Simulation summary

We ran r2SCAN on Sc2In (space group No. 194) and found that its average volume per atom is 23.0 A^3/atom.
We ran r2SCAN on MgSc2MoO6 (space group No. 146) and found that its rigidity modulus is 82 GPa and its E is 214 GPa.
When Pd5Te3 (space group No. 20) is calculated with r²SCAN+rVV10, the magnetic moment is 0.00 μB/atom.
When Ti4Mn (space group No. 198) is calculated with r2SCAN, the incompressibility is 101 GPa.
When GeRuSiO6 (space group No. 4) is calculated with r2SCAN, the average volume per atom is 11.0 A^3/atom.
We ran r2SCAN on Zn3In2N4 (space group No. 166) and found that its average volume per atom is 14.2 A^3/atom.
We ran r²SCAN+rVV10 on Tm2GeTe4 (space group P1) (remark: 4f levels left out) and found that its computed E_g is 0.68 eV.
We ran r²SCAN+rVV10 on a pyrochlore Bi2Tc2O7(111) slab and found that its surface energy γ is 1.19 J/m^2.